Calculated properties

Calculations on the V_Al defect in cubic aluminum arsenide with r2SCAN with HSE06 band edges (remark: further charges may be stable) yield a number of unpaired electrons in the +1 charge state of 0.00, a number of unpaired electrons in the -1 charge state of 2, a number of unpaired electrons in the -2 charge state of 1 and a number of unpaired electrons in the -3 charge state of 0.00.

With r2SCAN with HSE06 band edges, we obtain for the Al_Ga defect in Rh2O3(II)-type gallium oxide a number of unpaired electrons in the +2 charge state of 0.00, a number of unpaired electrons in the +1 charge state of 1 and a number of unpaired electrons in the 0 charge state of 0.00.

Calculations on the Cl_O defect in orthorhombic TiY2O5 in #62 (direct coordinates 0.49 0.25 0.11, Wyckoff symbol 4c) with r2SCAN with HSE06 band edges (remark: further charges may be stable) yield a number of unpaired electrons in the +1 charge state of 0.00 and a number of unpaired electrons in the 0 charge state of 1.

Calculations on the Na_i defect in cubic Na8GeAs4 in #227 with r2SCAN with HSE06 band edges (remark: further charges may be stable) yield a number of unpaired electrons in the +1 charge state of 0.00 and a number of unpaired electrons in the 0 charge state of 1.

With r2SCAN with HSE06 band edges, we obtain for Mn on Mo's site in BaMo3O10 in P21/c (site 4e at 0.35 0.63 0.41) (remark: further charges may be stable) a number of unpaired electrons in the +1 charge state of 0.00, a number of unpaired electrons in the 0 charge state of 1, a number of unpaired electrons in the -1 charge state of 2 and a number of unpaired electrons in the -2 charge state of 3.

Calculations on the Si_Mg defect in tetragonal MgAg2SiTe4 in #121 with r2SCAN+rVV10 with HSE06 band edges (remark: further charges may be stable) yield a number of unpaired electrons in the +1 charge state of 1, a number of unpaired electrons in the 0 charge state of 0.00 and a number of unpaired electrons in the -2 charge state of 0.00.

Calculations on the Mo_Ta defect in hexagonal perovskite Ta4Ba5O15 (direct coordinates 0 0 0.31, Wyckoff symbol 2c) with r2SCAN with HSE06 band edges yield a number of unpaired electrons in the +1 charge state of 0.00, a number of unpaired electrons in the 0 charge state of 1 and a number of unpaired electrons in the -1 charge state of 2.

With r2SCAN with HSE06 band edges, we obtain for the H_i defect in triclinic MgMoO4·H2O in #2 a number of unpaired electrons in the +1 charge state of 0.00, a number of unpaired electrons in the 0 charge state of 1 and a number of unpaired electrons in the -1 charge state of 0.00.

With r2SCAN with HSE06 band edges, we obtain for K on Ba's site in witherite (BaCO3) in Pnma (remark: further charges may be stable) a number of unpaired electrons in the 0 charge state of 1 and a number of unpaired electrons in the -1 charge state of 0.00.

Calculations on the Al_Mg defect in monoclinic SnMg4Se6 in #9 (4a site at (0, 0.1, 0)) with r2SCAN+rVV10 with HSE06 band edges yield a number of unpaired electrons in the +1 charge state of 0.00, a number of unpaired electrons in the 0 charge state of 1 and a number of unpaired electrons in the -1 charge state of 0.00.

Calculations on the V_Zn defect in tetragonal zinc orthostannate in #91 (4a site at (0, 0.22, 0)) with r2SCAN with HSE06 band edges yield a number of unpaired electrons in the +2 charge state of 2, a number of unpaired electrons in the +1 charge state of 1, a number of unpaired electrons in the 0 charge state of 0.00, a number of unpaired electrons in the -1 charge state of 1 and a number of unpaired electrons in the -2 charge state of 0.00.

Calculations on the Ta_i defect in alumotantite (aluminum tantalate) with r2SCAN with HSE06 band edges (remark: further charges may be stable) yield a number of unpaired electrons in the +5 charge state of 0.00, a number of unpaired electrons in the +3 charge state of 0.00, a number of unpaired electrons in the +1 charge state of 0.00, a number of unpaired electrons in the 0 charge state of 1 and a number of unpaired electrons in the -1 charge state of 0.00.

Calculations on the N_O defect in monoclinic ScVO8Se2 in #14 (at (0.5, 0.57, 0.97) on a 4e lattice site) with r2SCAN with HSE06 band edges yield a number of unpaired electrons in the +2 charge state of 1, a number of unpaired electrons in the +1 charge state of 0.00, a number of unpaired electrons in the 0 charge state of 1 and a number of unpaired electrons in the -1 charge state of 0.00.

With r2SCAN+rVV10 with HSE06 band edges, we obtain for the Mg_Na defect in tetragonal NaCsTe in #129 (remark: further charges may be stable) a number of unpaired electrons in the +1 charge state of 0.00 and a number of unpaired electrons in the 0 charge state of 1.

With r2SCAN with HSE06 band edges, we obtain for the Sr_Ag defect in triclinic AgBi3O10P2 in #1 a number of unpaired electrons in the +1 charge state of 0.00, a number of unpaired electrons in the 0 charge state of 1 and a number of unpaired electrons in the -1 charge state of 0.00.

With r2SCAN with HSE06 band edges, we obtain for Al on Si's site in Ge3SiO8 in P3221 (remark: further charges may be stable) a number of unpaired electrons in the 0 charge state of 1 and a number of unpaired electrons in the -1 charge state of 0.00.

Calculations on V on Ga's site in Ag2GaAlTe4 in I-4 with r2SCAN+rVV10 with HSE06 band edges yield a number of unpaired electrons in the +1 charge state of 1, a number of unpaired electrons in the 0 charge state of 2 and a number of unpaired electrons in the -1 charge state of 3.

With r2SCAN with HSE06 band edges, we obtain for Mg vacancy in MgSiAsP in Cc (remark: further charges may be stable) a number of unpaired electrons in the +2 charge state of 0.00, a number of unpaired electrons in the -1 charge state of 1 and a number of unpaired electrons in the -2 charge state of 0.00.

Calculations on the Cl_O defect in kyanite-type Al2GeO5 (2i site at (0.05, 0.29, 0.06)) with r2SCAN with HSE06 band edges yield a number of unpaired electrons in the +1 charge state of 0.00, a number of unpaired electrons in the 0 charge state of 1 and a number of unpaired electrons in the -1 charge state of 0.00.

With r2SCAN+rVV10 with HSE06 band edges, we obtain for the V_Ga defect in wurtzite gallium antimonide in #186 a number of unpaired electrons in the -1 charge state of 0.00, a number of unpaired electrons in the -2 charge state of 1 and a number of unpaired electrons in the -3 charge state of 0.00.

Calculations on the Cr_V defect in t-lanthanum vanadate with r2SCAN with HSE06 band edges (remark: Its formation energy is below zero at every Fermi level, so either the crystal takes up this defect in bulk, or a competing phase that would limit it isn't listed) yield a number of unpaired electrons in the +1 charge state of 0.00, a number of unpaired electrons in the 0 charge state of 1 and a number of unpaired electrons in the -1 charge state of 2.

With r2SCAN with HSE06 band edges, we obtain for the S_F defect in hexagonal yttrium fluoride in #176 (remark: further charges may be stable) a number of unpaired electrons in the +3 charge state of 0.00, a number of unpaired electrons in the +2 charge state of 1, a number of unpaired electrons in the +1 charge state of 2, a number of unpaired electrons in the 0 charge state of 1 and a number of unpaired electrons in the -1 charge state of 0.00.

With r2SCAN with HSE06 band edges, we obtain for the La_Ca defect in gittinsite (ZrCaSi2O7) (remark: further charges may be stable) a number of unpaired electrons in the +1 charge state of 0.00 and a number of unpaired electrons in the 0 charge state of 1.

With r2SCAN with HSE06 band edges, we obtain for interstitial Li in ScF3 in Pm-3m (remark: further charges may be stable) a number of unpaired electrons in the +1 charge state of 0.00 and a number of unpaired electrons in the 0 charge state of 1.